Calculated properties

Calculations on a neutral C_N center (next to 6 Ti) in tetragonal C2HfN2Ti3 (P4/mmm) (32 atoms per supercell, pure elements as reference) with vdW-DF3-opt2 (remark: doubtful: it includes the strain energy of another functional's geometry) yield a defect formation energy of 1.8 eV.
Calculations on a neutral Y vacancy (site 1 of 2) in YScN2 (C2/m) (32-atom cell, from the pure elements) with MACE-MPA-0+D3(BJ) (machine-learned potential) yield a defect formation energy of 7.9 eV.